Simulation summary

| compound | system | functional | remark | integrated IR absorption intensity per cell, polarised along the surface normal [km/mol] |
|---|---|---|---|---|
| α-cristobalite SiO2(101) surface with 4.9 single silanol groups per nm² | band of the rock of CH3 bonded to Hf (the higher in wavenumber of 2 such; one mode per cell) at the reacting site after the step O-H* + Hf(MeCp)2Me(OMe) → O-Hf(MeCp)2Me* + MeOH, simulation cell of 1.6 nm² | GGA-PBEsol | not checked against measurements; the product may have lower forms | 1.8 |